{"compound": "Cr3AlO4Cl4", "system": "neutral O vacancy (next to 4 Cr) in a sheet, 24-atom cell, from the pure elements", "method": "PBEsol", "E_form [eV]": 4.7}
{"compound": "MoW2Si6", "space_group": "C2/m", "system": "arsenic substituting for silicon (next to 2 Mo, 5 Si and 3 W), 1 in 30", "method": "SevenNet-l3i5 (machine-learned potential)", "substitution energy E_sub [eV]": 1.3}
{"compound": "RbSbF6", "space_group": "R-3", "system": "neutral F vacancy, 24-atom cell", "method": "PBEsol", "remark": "doubtful", "max. displacement of host atoms [Å]": 0.267}
{"compound": "orthorhombic magnesium germanium nitride", "method": "LDA", "atomic volume [Å3/atom]": 12}
{"compound": "GaInSSe", "space_group": "P-3m1", "system": "two-dimensional structure, 1 layer", "method": "PBE+D3(BJ)", "ionization potential [eV]": 5.9}
{"compound": "CdMg2O3 (010)", "space_group": "Immm", "system": "9.0 Å film", "method": "revPBE", "remark": "doubtful: it includes the strain energy of another functional's geometry", "surface energy γ [J/m2]": 0.6}
{"compound": "NbTaK2O6", "space_group": "Pm", "system": "neutral vacant oxygen site (site 5 of 5), 30-atom cell, from the pure elements", "method": "SevenNet-l3i5 (machine-learned potential)", "E_form [eV]": 5.2}
{"compound": "zincblende indium nitride (110)", "system": "14.1 Å film", "method": "HSE06", "ionization potential [eV]": 5.8}
{"compound": "Cd5S3Se2", "space_group": "Cm", "system": "neutral vacant cadmium site (site 1 of 5), 30-atom cell, from the pure elements", "method": "r²SCAN", "E_form [eV]": 4.3}
{"compound": "SnGe", "space_group": "P3m1", "system": "lead substituting for germanium (site 1 of 3), 1 in 12", "method": "r²SCAN+rVV10", "substitution energy E_sub [eV]": 0.5}
{"compound": "SnGeSe4", "system": "two-dimensional structure", "method": "HSE06@PBE", "ionization potential [eV]": 6.3}
{"compound": "rhombohedral Al4C3", "space_group": "R-3m", "system": "(11-20) surface, 8.4 Å film", "method": "PBE", "ionization potential [eV]": 4.8}
{"compound": "Nb3Mo4", "space_group": "C2/m", "system": "(110) surface, 13.1 Å film", "method": "PBEsol", "surface energy γ [J/m2]": 3.1}
{"compound": "CuSnPF", "space_group": "P4/mmm", "method": "PBEsol", "bulk elastic modulus [GPa]": 78}
{"compound": "Ag2O3 (silver(III) oxide)", "space_group": "Fdd2", "system": "(010) face, 9.7 Å film", "method": "PBE+D3", "ionization potential [eV]": 6.9}
{"compound": "antifluorite lithium sulfide (111)", "system": "13.2 Å film", "method": "TPSS", "remark": "doubtful: it includes the strain energy of another functional's geometry", "surface energy γ [J/m2]": 0.3}
{"compound": "TiS3 (titanium trisulfide)", "space_group": "P2_1/m", "system": "two-dimensional structure, 2 layers", "method": "PBE+D3(BJ)", "E_vac − E_CBM [eV]": 5.1}
{"compound": "AlGa3P4", "space_group": "Pmm2", "system": "neutral phosphorus on the gallium site (site 2 of 2), 32-atom cell", "method": "HSE06@PBE", "calculated max. energy gap near EF [eV]": 1.043, "calculated gap between the highest occupied and lowest unoccupied levels [eV]": 0.603}
{"compound": "ZnCuS2", "space_group": "P3m1", "system": "antimony substituting for copper, under +2% of biaxial strain in the (0001) plane, 1 in 9", "method": "r²SCAN+SOC", "remark": "doubtful: it includes the strain energy of another functional's geometry", "substitution energy E_sub [eV]": -0.4}
{"compound": "MoSeTe", "space_group": "P6_3mc", "method": "LDA", "calculated max. energy gap near EF [eV]": 0.637, "calculated gap between the highest occupied and lowest unoccupied levels [eV]": 0.637}
{"compound": "Ti2SiGe", "space_group": "P2/m", "system": "zinc substituting for germanium, under +1.5% of biaxial strain in the (001) plane (on the ordered crystal's own axes), 1 in 6", "method": "PBEsol", "substitution energy E_sub [eV]": 0.4}
{"compound": "MnFeNi", "space_group": "I4mm", "system": "neutral Ni-on-Mn antisite, 54-atom cell", "method": "r²SCAN", "D(E) averaged from about 0.4 eV below to about 0.4 eV above EF [states/eV per atom]": 0.661, "electron spin polarization in an energy window around EF [%]": 1.09, "largest single-site spin moment (m_max) [μ_B]": 3.318}
{"compound": "Ga5InAs6 (010)", "space_group": "Cm", "system": "18.6 Å film", "method": "PBE", "surface energy γ [J/m2]": 0.6}
{"compound": "SnTiCaSrO6", "space_group": "I-4", "method": "PBE", "calculated VBM–CBM gap [eV]": 2.8}